With OFR2, we obtain for GaIrGe₂(001) (Cmcm, #63) (t_film = 11.7 Å) a calculated E_gap of 0.00 eV.

Calculations on a Fe atom occupying a Ti lattice site (Fe(Ti)) in 1T-titanium disulfide (P-3m1, #164) (on 1 of 9 sublattice sites) with LDA (remark: doubtful: it includes the strain energy of another functional's geometry) yield a ΔE_sub of 3.70 eV.

With HSE06, we obtain for neutral antisite Sb on the In sublattice (Sb(In)) (site 3 of 5) in AlIn₅As₂Sb₄ (Pm, #6) (periodic cell with 24 atoms) a calculated highest occupied to lowest unoccupied eigenvalue gap of 0.000 eV.

Calculations on Ti6CuNi (P4/mmm) with PBEsol+DMFT yield a largest long-lived d-shell local moment in the paramagnetic state of 0.181 μ_B, a maximum short-time (τ = 0) d-shell moment of 1.680 μ_B and a quasi-particle mass in units of the bare band mass of 1.236.

With r²SCAN, we obtain for the (100) surface of SrIn2Bi (Pmmn) (7.3 Å film) an average distance from each atom to its closest neighbor of 3.129 angstrom, a film thickness (nucleus to nucleus) of 5.635 angstrom and a smallest interatomic separation of 2.995 angstrom.

Calculations on the (100) surface plane of potassium cuprate(III) (Cmcm, #63) (t_film = 8.9 Å) with HSEsol yield a conduction band minimum below the vacuum level of 2.52 eV.

Calculations on a Cu atom occupying a Ta lattice site (Cu(Ta)) in rocksalt tantalum carbide (on 1 of 16 sublattice sites) with HSE06 yield a density of states N(E) averaged over approximately E_F ± 0.4 eV of 0.278 states/eV per atom.

With HSE06, we obtain for NiZr₃Si₃ (C2/m, #12) an E_form of -1.02 eV/atom.

Calculations on neutral antisite C on the N sublattice (C(N)) (site 3 of 3) in Hf₆CN₅ (P2/m, #10) (periodic cell with 24 atoms) with r²SCAN yield a density of states N(E) averaged over approximately E_F ± 0.4 eV of 0.219 states/eV per atom.

Calculations on a neutral Ag vacancy in CaAgF4 (C2/c) (24-atom cell) with r²SCAN yield a total spin magnetic moment of the cell of 1.001 μ_B and a max. atomic spin moment m_s of 0.295 μ_B.

With r²SCAN, we obtain for Al₇Cu₃Ni₄ (Amm2, #38) a unit cell dimension a of 2.907 angstrom, a b of 4.093 angstrom and a cell length c of 28.69 angstrom.

With HSE06, we obtain for BiRuO₄(001) (P2₁/c, #14) (t_film = 11.0 Å) a work function of 5.29 eV.